Computed values

Crystal & System & Theory & d(Si_ads–Ir_surf), shortest [angstrom] & d(H_ads–Ir_surf), shortest [angstrom] & Maximum Cl–Si bond distance in the adsorbate [angstrom] & Si-H bond length of the adsorbed species [angstrom] \\
\hline
SiHCl2 adsorbed on Si-terminated IrSi(011) (axes b < a < c) precovered with 2.5 CH2CHCH2 per nm² & surface cell area 1.57 nm² & rev-vdW-DF2 & 2.29 & 1.70 & 2.11 & 1.77 \\